Simulation summary

r²SCAN predicts that Rh3Sc2Sn2 in R3m has a stiffness matrix element C11 of 242 GPa, a stiffness matrix element C12 of 102 GPa, a stiffness matrix element C13 of 93.8 GPa, a stiffness matrix element C33 of 226 GPa, a stiffness matrix element C44 of 70.5 GPa and a stiffness matrix element C14 of 4.9 GPa.

r2SCAN+rVV10 gives C30H24CoN4O8 in P-1 a stiffness matrix element C24 of 3.9 GPa, a stiffness matrix element C25 of -2.1 GPa, a stiffness matrix element C26 of -4.1 GPa, a stiffness matrix element C34 of 11.3 GPa, a stiffness matrix element C35 of -4.7 GPa and a stiffness matrix element C36 of -14.6 GPa.

r2SCAN+rVV10 predicts that C18H20N4 in P-1 has a stiffness matrix element C44 of 6.2 GPa, a stiffness matrix element C55 of 10.9 GPa, a stiffness matrix element C66 of 6.7 GPa, a stiffness matrix element C14 of 0.4 GPa, a stiffness matrix element C15 of 4.1 GPa and a stiffness matrix element C16 of 0.5 GPa.

r²SCAN predicts that CuSbSe in Pmn2_1 has a stiffness matrix element C11 of 92.3 GPa, a stiffness matrix element C12 of 55.0 GPa, a stiffness matrix element C13 of 58.0 GPa, a stiffness matrix element C22 of 113 GPa, a stiffness matrix element C23 of 66.7 GPa and a stiffness matrix element C33 of 93.8 GPa.

r²SCAN gives HfMgSc2 in R-3m a stiffness matrix element C11 of 124 GPa, a stiffness matrix element C12 of 39.8 GPa, a stiffness matrix element C13 of 19.7 GPa, a stiffness matrix element C33 of 144 GPa, a stiffness matrix element C44 of 31.3 GPa and a stiffness matrix element C14 of 18.5 GPa.

r2SCAN+U gives F5FeMg in C2/c a stiffness matrix element C46 of 34.2 GPa.

r²SCAN predicts that CrN2Zn in I-42d has a stiffness matrix element C11 of 246 GPa, a stiffness matrix element C12 of 145 GPa, a stiffness matrix element C13 of 155 GPa, a stiffness matrix element C33 of 260 GPa, a stiffness matrix element C44 of 103 GPa and a stiffness matrix element C66 of 91.7 GPa.

r2SCAN+rVV10 gives AgGaMgSe3 in Cm a stiffness matrix element C11 of 86.9 GPa, a stiffness matrix element C12 of 34.4 GPa, a stiffness matrix element C13 of 46.3 GPa, a stiffness matrix element C22 of 79.9 GPa, a stiffness matrix element C23 of 44.8 GPa and a stiffness matrix element C33 of 86.2 GPa.

r2SCAN+U predicts that AsNi2O6Sc in R3 has a stiffness matrix element C15 of -11.8 GPa.

r2SCAN+U predicts that pyrochlore Mn2O7Y2 has a stiffness matrix element C11 of 360 GPa, a stiffness matrix element C12 of 128 GPa and a stiffness matrix element C44 of 124 GPa.

r2SCAN+rVV10 gives indium monoselenide in Pnnm a stiffness matrix element C44 of 20.4 GPa, a stiffness matrix element C55 of 20.0 GPa and a stiffness matrix element C66 of 30.3 GPa.

r2SCAN+rVV10 predicts that Ba5CrN5 in C2/m has a stiffness matrix element C11 of 82.6 GPa, a stiffness matrix element C12 of 31.0 GPa, a stiffness matrix element C13 of 14.6 GPa, a stiffness matrix element C22 of 83.1 GPa, a stiffness matrix element C23 of 24.4 GPa and a stiffness matrix element C33 of 50.1 GPa.